RbKNaF3 (Imm2, No. 44) by r2SCAN+D3(BJ) (remark: doubtful: it includes the strain energy of another functional's geometry) → energy of mixing from RbNa2F3 and RbK2F3 in the Immm structure 28.60 meV/atom
Rb2KNa3F6 (C2) by DFT-LDA (remark: doubtful: it includes the strain energy of another functional's geometry) → energy of mixing from RbNa2F3 and RbK2F3 in the Immm structure 14.05 meV/atom